Computed values

| crystal | space group | method | volume [Å³ per atom] |
|---|---|---|---|
| monoclinic HfO₆Sc₃ | P2₁/m | MACE-MPA-0 (machine-learned potential) | 11.2 |
| tetragonal AuMg₆Zn | I4/mmm | MACE-MPA-0 (machine-learned potential) | 20.4 |